First-principles data

crystal; space group; case; method; remark; result
4H-SiC; -; technetium dopant on a silicon site, 4H polytype, charge +1, spin 1, on the quasi-cubic site of Si, about C3v symmetry, nucleus: C with 3 Si at 1.89 to 1.91 Å and 1 Tc at 1.97 Å, 1.97 Å from the atom with the most spin, mean of 3 alike; DD-PBE0 on HSE06 geometries; -; "isotropic ¹³C hyperfine coupling a -11.4 MHz; axial ¹³C hyperfine coupling b (A∥ = a + 2b) -1.14 MHz; net spin on the atom (in its Voronoi cell) 0.034 electrons"
bare W(110); -; "C atom (bonded to H, 2 C and Co; one of 5 alike) of intact adsorbed CoCp(CO)2, coverage 0.88 per nm²"; RPBE ΔSCF on r2SCAN+rVV10 geometries; "its lab check passed, but had no case like this; at best metastable, as a reacted form is lower"; core-level C 1s binding energy (from the Fermi level, calibrated to one measured line) 284.53 eV
crystalline GaF3; R-3c; etch reaction GaF3(s) + 2 HBr(g) → GaFBr2(g) + 2 HF(g); r2SCAN+rVV10; -; overall reaction energy per atom removed 1.84 eV
Pt-Al compound PtAl2; No. 225; B_{i} diffusion, at rest B takes a site of Pt and pushes that atom out; r2SCAN; "not checked against measurements; the lowest interstitial has a host atom off its site, which may take a high barrier to reach; in the undisturbed crystal it would dissolve less, bind to vacancies much more strongly and perhaps move faster; reaching this path from the most stable site may cost more"; "migration barrier for diffusion in three dimensions (without zero-point energy) 1.38 eV; migration barrier for diffusion in three dimensions (with zero-point energy) 1.40 eV"
a single Ag adatom on Cu(110) under 1.5% of biaxial tension; -; -; r2SCAN+rVV10; -; energy change on exchange with a surface atom 0.163 eV
SiBr3 adsorbed on Mo/Si-terminated tetragonal MoSi2(110); -; -; rev-vdW-DF2; this method missed its lab check; formation energy (against HBr(g), SiH4(g) and H2(g)) -4.49 eV
alpha-Al2O3; No. 167; silicon dopant on an aluminum site, net spin 1 μB at charge 0 and 0 μB at charge -1, in a metastable form at charge -1; HISS; "one charge is never the lowest (negative U); such values missed their lab check"; "relaxation energy (charge 0, from the geometry of charge -1) 2.03 eV; Huang Rhys factor (charge 0, from the geometry of charge -1) 28; effective phonon energy (charge 0, along the 0/-1 configuration coordinate) 67 meV; relaxation energy (charge -1, from the geometry of charge 0) 1.92 eV; Huang Rhys factor (charge -1, from the geometry of charge 0) 27; effective phonon energy (charge -1, along the 0/-1 configuration coordinate) 64 meV"
a shorted capacitor of tetragonal (P4mm) BaTiO3 (001) on SrO-ended SrRuO3(001) and under SrO-ended SrVO3(001); -; 17 cation planes thick, ending in TiO2, cubic perovskite SrRuO3 and cubic perovskite SrVO3 strained to fit the film, abrupt single-domain model, polarized away from the top interface, planes counted from the interface that the polarization points away from; r2SCAN+rVV10; not checked against measurements; "density of states at the Fermi level in cation plane 13 0.00030 per eV per cation; density of states at the Fermi level in cation plane 14 3e-05 per eV per cation; density of states at the Fermi level in cation plane 15 0.0043 per eV per cation; density of states at the Fermi level in cation plane 16 0.0013 per eV per cation; density of states at the Fermi level in cation plane 17 0.074 per eV per cation"
gas-phase ligand exchange Ni(Me-amd)2 + AlH3 → NiH(Me-amd) + AlH2(Me-amd); -; Me-amd: N,N'-dimethylacetamidinate; r2SCAN-D4//ωB97X-D3(BJ); "not checked against measurements; spin-contaminated"; transition-state enthalpy at 298 K (relative to the separated reactants, singlet path, step 1 of 2) -140.7 kJ/mol
bare Ru(0001); -; "band of the skeletal bend at Si bonded to three C and three Ru (mixed with the symmetric Ru-Si stretch of Si bonded to three C and three Ru; Ru-C stretch of CH3 bonded to Ru and Si; one mode per cell) at the reacting site after the step SiHMe3 → SiMe3* + H*, 1.0 nm² cell"; PBEsol; "not checked against measurements; the product may have lower forms"; infrared intensity (per cell, field normal to the surface) 4.3 km/mol
polar Pca2_1 Hf0.5Zr0.5O2(001) slab between the (110) faces of two tungsten electrodes shorted together; -; 8 cation planes thick, ordered alloy, bcc W strained to fit the film, abrupt single-domain model, polarization counted from cubic fluorite, with Ti in place of the metal of the electrode's first plane at its top interface, polarized away from the top interface; LDA on r2SCAN+rVV10 geometries; not checked against measurements; out-of-plane electric field in the film (negative if it opposes the polarization) 4.6 MV/cm
polar orthorhombic (Pca21) HfO2 with Gd on 6.25% of the cation sites and compensating vacancies on 1.56% of the O sites; -; (111) film at +1% biaxial strain, one quasi-random Hf30Gd2O63 cell, uniform polarization reversal with the polar and spacer layers swapping roles; r2SCAN+rVV10; -; "mean travel of the anions relative to the cations 0.511 Å; effective charge of an anion over its travel -1.94 e"
NF3 adsorbed on fluorinated bixbyite In2O3(111), with 3.4 bridging F per nm²; -; coverage 0.56 per nm², intact; r2SCAN+rVV10; at best metastable, as a reacted form is lower in r2SCAN+rVV10; "net Bader charge on the adsorbate 0.00 e; vacuum level shift on adsorption -0.15 eV"
first intermediate (INT1) of the SiH2(GeH3)-OH + HF2⁻ reaction in water (Si–O bond cleavage, cluster model of SiGe); -; "3 further explicit waters, etchant at 1 mol/L, associative path; at this point: adduct"; B3LYP-D4/C-PCM; -; "Si-O distance (bond to the leaving group) 1.888 Å; Si-F distance (new bond) 1.798 Å; angle between the new bond and the bond to the leaving group 175 degrees"
α-quartz SiO2; -; carbon dopant on a silicon site complexed with hydrogen in an interstitial position, net spin 0 μB at charge +1 and 1 μB at charge 0, in a metastable form at charge +1; HISS; "it has rearranged away from the named sites; one charge is never the lowest (negative U); other motions may carry the capture; one vibration describes it poorly; such barriers missed their lab check, and real ones can be far lower"; Marcus capture barrier (electron capture at charge +1) 0.08 eV
diamond-cubic Ge; -; boron substitutional complexed with a bismuth substitutional, at the measured lattice, charge 0, atom: B with 3 Ge at 2.13 Å and 1 Bi at 2.41 Å, part of the defect; PBEsol ΔSCF on r2SCAN geometries; "such values missed their lab check, which had only other elements; one k-point can split like atoms by about 0.3 eV"; core-level B 1s binding-energy shift (relative to B on Ge's site at charge -1) 0.38 eV
La2Hf2O7 in the amorphous state; -; reaction La-O + NH3 → La-NH2 + H-O of one molecule with one La-O bond, at one 2.55 Å bond picked as typical, with the attacked La bonded to 8 O, and the leaving O to 1 Hf and 3 La at angles of 90°, 102° and 103° to the bond; r2SCAN+rVV10; "this method missed its lab check on reaction energies; a learned potential made the glass; other bonds change too; the search is unsure in glasses with a metal; the energy may include a settling of the glass"; reaction energy (from the free gas and the empty glass, negative if favourable) 1.27 eV
m-HfO2; -; strontium dopant on a hafnium site complexed with a tungsten dopant on a hafnium site, charge -2, spin 1, about C1 symmetry; HSE06; -; "net spin on all the Hf atoms 0.07 electrons; net spin on all the O atoms 0.44 electrons; net spin on all the Sr atoms 0.00 electrons; net spin on all the W atoms 1.49 electrons"
a-InGaZnO4 (low density, 5.53 g/cc); -; "O atom (bonded to 2 In and 2 Ga; 3.35 Å from the defect) at an O vacancy with one H 2.2 Å away (charge -1; as H on metal; the missing O was bonded to 2 In and 1 Ga; the metals nearest to the vacant site are In at 1.4 Å, In at 1.9 Å, Ga at 2.9 Å, Zn at 3.0 Å and Ga at 3.1 Å)"; LAK on r2SCAN geometries; "such values missed their lab check; a learned potential made the glass; it may ionize in a larger cell; metals trap two of the electrons, and in HSE06 such forms are almost never as stable as charge +1"; quadrupole coupling C_Q of ¹⁷O -2.85 MHz
hydroxylated wurtzite ZnO(0001) with a bridging OH density of 5.6 × 10¹⁴ cm⁻²; -; "O atom (bonded to H and C, and to Zn of the surface; donating an H bond to O) of intact adsorbed HCOOH, coverage 0.92 per nm²"; PBEsol ΔSCF on r2SCAN+rVV10 geometries; "the slab has an unscreened polarization field; the slab's own field lowers the top's lines by roughly 0.2 eV against the substrate's; at best metastable, as a reacted form is lower; a bond of the surface opens"; "core-level O 1s binding energy (from the vacuum level of the adsorbate-free surface, calibrated to one measured line) 535.86 eV; core-level O 1s binding-energy shift (relative to the substrate's own line) 2.33 eV"
reaction Ti(CH3CH(CH3)O)2* → Ti(CH3CH(CH2)O)(CH3CH(CH3)O)* + H* on Si/Ti-terminated C54-TiSi2(131) (axes a < b < c); -; -; harmonic transition-state theory on rev-vdW-DF2; "this method missed its lab check on barriers; the barrier may be too low, as DFT didn't follow the whole path"; "log10 of the forward rate constant in s⁻¹ (200 °C) 4.8; log10 of the forward rate constant in s⁻¹ (300 °C) 6.1; log10 of the forward rate constant in s⁻¹ (400 °C) 7.0; log10 of the backward rate constant in s⁻¹ (300 °C, per site at unit coverages) 8.6"
otherwise bare AlSb(110); -; reaction H* + H* → H2(g) (recombinative desorption) at two bonded surface atoms (Al-H and Sb-H), 1.61 nm² cell; ωB97M-V//r2SCAN+rVV10; r2SCAN+rVV10 missed its lab check on barriers; "activation barrier 1.28 eV; reverse barrier (from the adsorbed products) 1.22 eV"
LaF3 surface with (0001) orientation; -; ligand transfer F* + HI → I* + HF, which hands I to a top La atom (originally bonded to 9 F), 1.33 nm² cell; transition-state theory on ωB97M-V//r2SCAN+rVV10; "r2SCAN+rVV10 missed its lab check on barriers; a higher saddle may lie on the way; a lower path may exist; other bonds change too; the products lie above the transition state; the saddle may be that of another motion"; "log10 of the rate of crossing the barrier in s⁻¹ (from the gas at 1 Torr, per free site, 150 °C) 4.5; log10 of the rate of crossing the barrier in s⁻¹ (from the gas at 1 Torr, per free site, 250 °C) 4.0; log10 of the rate of crossing the barrier in s⁻¹ (from the gas at 1 Torr, per free site, 350 °C) 3.7; log10 of the rate constant of crossing the barrier in s⁻¹ (from the adsorbed state, 150 °C) 11.9; log10 of the rate constant of crossing the barrier in s⁻¹ (from the adsorbed state, 250 °C) 11.9; log10 of the rate constant of crossing the barrier in s⁻¹ (from the adsorbed state, 350 °C) 12.0"
O DB with three Hf back bonds near the amorphous HfO2/monolayer MoS2 interface; -; 1.4 Å into the amorphous HfO2 from interface 2, total charge 0, reaction: O-H + H′2 → O-H′ + HH′; r2SCAN+rVV10; "one path at one site in one model; not checked against measurements"; "energy of the initial state relative to the neutral passivated site alone and H2 in the gas 0.33 eV; energy of the final state relative to the neutral passivated site alone and H2 in the gas 0.33 eV"
clean tetragonal W2N(001) with the β-Mo2N structure; -; ordered monolayer of the thiol C18H38S (R-SH → RS* + ½ H2, R = octadecyl); BEEF-vdW on rev-vdW-DF2 geometries; "not checked against measurements; the uncoated surface has a lower, rebuilt form; a small difference, which magnifies errors"; reaction energy per added molecule (on going from 3.64 to 5.46 per nm², negative if favourable) -2.5 eV
β-Ga2O3 (C2/m) with 4.17% Se occupancy of the Ga sublattice (N_Se = 1.6×10²¹ cm⁻³); -; periodic array of neutral dopants, site beside 4 O, at the undoped r2SCAN lattice, site symmetry m, no spin-orbit coupling; TASK on r2SCAN geometries; "not checked against measurements; another form is close in energy, and other methods may prefer it"; "shift on doping of the lowest level into which the conduction band edge splits (minority spin) -3.226 eV; spectral weight of the lowest level into which the conduction band edge splits (minority spin) 11 %; shift on doping of the second-lowest level into which the conduction band edge splits (minority spin) 0.260 eV; spectral weight of the second-lowest level into which the conduction band edge splits (minority spin) 86 %"
a free-standing (001) film of 6 cation layers cut from polar orthorhombic (Pca21) ZrO2; -; polar axis c, 1×2 cell, with 2 × (OH⁻ added on the positive face and H⁺ added on the negative face), doped with 1 Ba for Zr and 1 O vacancy per 53 Å² cell, dopants in the outermost cation layer at the polarization's negative face; LDA on r2SCAN+rVV10 geometries; "the same calculation in r2SCAN+rVV10 missed its lab check; includes a lasting rearrangement of the host"; segregation energy from the film's middle (negative if favorable) -2.319 eV per Ba
Cu diffusion along the Σ5 (001) twist grain boundary in fcc Rh; -; -; PBEsol; the same calculation in r2SCAN missed its lab check; "activation energy including any defect formation (along [310]) 1.91 eV; activation energy including any defect formation (along [-130]) 1.91 eV"
gaseous Pt(CO)3(NMe3); -; name: tricarbonyl(trimethylamine)platinum; G0W0@ωB97X-D3(BJ)//ωB97X-D3(BJ); not checked against measurements; "binding energy of occupied level 13 (counted from the highest, with levels of like energy grouped) 18.7 eV; binding energy of occupied level 14 (counted from the highest, with levels of like energy grouped) 19.0 eV; binding energy of occupied level 15 (counted from the highest, with levels of like energy grouped) 20.4 eV; binding energy of occupied level 16 (counted from the highest, with levels of like energy grouped) 23.5 eV; binding energy of occupied level 17 (counted from the highest, with levels of like energy grouped) 29.2 eV; binding energy of occupied level 18 (counted from the highest, with levels of like energy grouped) 34.5 eV"
near-interfacial H_i defect in the a-HfO2/single-layer WS2 heterostructure; -; 0.4 Å into the monolayer WS2 from interface 1, bonded to 1 O at charge +1, bonded to 1 Hf at charge -1; HSE06+D3(BJ); one site in one model; "net spin moment (charge state +1) 0.00 μB; length of the H atom's shortest bond, to O (charge state +1) 0.960 Å; intrinsic atomic orbital (IAO) charge of the H atom (charge state +1) 0.38 e"
rutile GeO2; P42/mnm; Au on Ge's site, net spin 0 μB at charge +1 and 1 μB at charge 0, in a metastable form at charge 0; HISS; this method missed its lab check; "transition level above valence band (+1/0) 2.49 eV; transition level below conduction band (+1/0) 2.55 eV"
the aqueous cleavage of the Si-C bond of Si(OH)2F-CH2SiH3 (a cluster model of SiC or SiCO) by NH2O⁻; -; 3 further explicit waters, etchant at 1 mol/L, associative path; ωB97M-V/SMD//B3LYP-D4; this method missed its lab check; "Gibbs energy of the reactant complex relative to the separated reactants (25 °C) -35.3 kJ/mol; Gibbs energy of the first transition state relative to the separated reactants (Si-O forms and 2 H transfers, 25 °C) 32.0 kJ/mol; Gibbs energy of the first intermediate relative to the separated reactants (adduct, 25 °C) -12.8 kJ/mol; Gibbs energy of the second transition state relative to the separated reactants (Si-O forms, 25 °C) 46.1 kJ/mol; Gibbs energy of the second intermediate relative to the separated reactants (adduct, 25 °C) 38.6 kJ/mol; Gibbs energy of the third transition state relative to the separated reactants (Si-C breaks and H transfer, 25 °C) 102.6 kJ/mol"